With DFT-HSE06, we obtain for double perovskite Sr2AlTaO6 (Fm-3m) (+2% uniaxial strain along [110]) an optical absorption threshold at 10 per micron of 5.484 eV, a spectral reflectance at 589 nm of 11.62 %, an index of refraction at 589 nm of 2.034, an imaginary part of the refractive index at 589 nm of 0.000, an index of refraction at 193 nm of 2.219 and an imaginary part of the refractive index at 193 nm of 1.641. Calculations on C18H10F3NO6S4 (P-1) with PBE0 yield a calculated E_gap of 2.49 eV. With optB88-vdW, we obtain for the Rh-Al-Cu compound RhAlCu2 (Pmm2) an electronic DOS in a window of about ±0.2 eV centered on the Fermi energy of 0.413 states/eV per atom. With HSE12s, we obtain for TaSn2S6 (R-3) (+2.25% shear strain between [11-20] and [0001]) a calculated E_gap of 0.00 eV. With HISS, we obtain for the Zn-Ni-Au-Ga compound Zn4NiAuGa2 (P4/mmm) a calculated E_gap of 0.00 eV. With LMBJ, we obtain for lead manganese fluoride (PbMn2F6) (P-31m) a magnetic moment per atom of 1.11 μB per atom. Calculations on Cd3Zn3S2Te4 (P3m1) with DFT (LDA) yield a V/N of 26.6 A^3/atom. With DFT-r2SCAN, we obtain for zirconium nickel oxide (Zr3NiO) (Cmcm) (uniaxial strain ε = -1% along [100]) an electronic DOS in a window of about ±0.2 eV centered on the Fermi energy of 0.658 states/eV per atom, a strain energy of 1.208 meV/atom and a uniaxial tensile stress (negative in compression) of -2.348 GPa. Calculations on zirconium oxide (Zr3O) (P6_322) (under biaxial strain of +3% in the (11-20) plane, other dimensions fixed) with DFT-r2SCAN yield an electronic DOS in a window of about ±0.2 eV centered on the Fermi energy of 0.715 states/eV per atom, a strain energy of 29.45 meV/atom and an avg. in-plane stress (+ = tension) of 8.251 GPa. With DFT-PBEsol, we obtain for Y2AsBi (P4/mmm) a V/N of 27.1 A^3/atom. Calculations on lanthanum platinum aluminum silicide (La2Pt4Al3Si) (P-4m2) with PET-OMat-S (machine-learned potential) yield an elastic stiffness c44 of 43.38 GPa, a ν (Hill average) of 0.425, a polycrystalline longitudinal sound velocity of 3.784 km/s, a polycrystalline shear wave velocity of 1.363 km/s and a θD from the mean sound velocity of 171.6 K. With B3PW91, we obtain for K3GaH2F4 (C2/m) a calculated lowest direct band-gap energy E_dir of 7.605 eV.